GGA-PBEsol gives Tl2Ga2SeTe2S in Pm a volume per atom of 27.0 A^3/atom.
GGA-PBEsol gives a neutral boron-site vacancy in GaBN2 in P3m1 (36 atoms per supercell, pure elements as reference) (remark: doubtful) a defect formation enthalpy ΔH_f of 6.21 eV.
rVV10 gives a sheet of carbon in R-3m (2-layer stack) an E_vac − E_F of 4.30 eV. As measured, C (graphene) has a work function of 4.92 eV (monolayer, single layer, CVD-grown, wet-transferred, KPFM).
GGA-PBE predicts that a (1 1 0) slab of L10 NiAu (t_film = 8.3 Å) has a density of electronic states g(E) within roughly 0.2 eV on either side of the Fermi level of 1.424 states/eV per atom, a near-E_F spin polarization of -70.42 % and a largest atomic spin magnetic moment of 0.504 μ_B.
PET-OMat-S (machine-learned potential) predicts that the (001) surface of PdP2 in C2/c (12.4 Å film) has a specific surface energy of 1.40 J m⁻².
GGA-PBE gives the (110) surface of LiPS3 in C2/m (11.3 Å film) a calculated smallest direct gap of 2.129 eV.
HSE06@PBE predicts that a sheet of diantimony tritelluride in Pnma (layer number N = 1) has an ionization potential of 5.03 eV.
r²SCAN gives the (100) surface of Pb2Be2MgS5 in C2/m (12.9 Å film) a conduction band minimum below the vacuum level of 4.47 eV.
HSE06 predicts that Ge2ScBiSeTe4 in Cm has a calculated band gap of 0.90 eV.
GGA-PBE predicts that a (11-20) slab of GaInAsSb in R3m (t_film = 6.5 Å) (remark: doubtful: it includes the strain energy of another functional's geometry) has a specific surface energy of 0.45 J m⁻².
GGA-PBE gives ZrW3O8 in P1 a ΔH_f of -1.98 eV atom⁻¹.
PET-OMat-S (machine-learned potential) gives TaNbW2Si8 in Cmm2 a bulk modulus B_0 of 191 GPa.